Within HSE06 on r2SCAN+rVV10 geometries, h-BN-like GaN with 16.7% Lu substitution on the cation sublattice, layers constrained to be planar (in-plane lattice fixed to that of wurtzite (0001) at +3% biaxial strain, one Ga40Lu8N48 special quasirandom structure) (remark: not checked against measurements) is found to have a highest filled level relative to the wurtzite film's (aligned at the anions) of 0.51 eV and a lowest empty level relative to the wurtzite film's (aligned at the anions) of 0.24 eV.
Within r2SCAN, an O atom (bonded to 1 In, 1 Ga and 1 Zn; 1.67 Å from the defect) at interstitial H (charge +1; as a hydroxyl; nearest metals Ga at 2.3 Å, Ga at 2.4 Å, Ga at 2.6 Å, Zn at 2.7 Å and In at 2.7 Å) in amorphous In-Ga-Zn oxide (In:Ga:Zn = 2:2:1) (remark: such values missed their lab check; a learned potential made the glass) is found to have a quadrupole coupling C_Q of ¹⁷O of 4.32 MHz and a field-gradient asymmetry η of 0.85.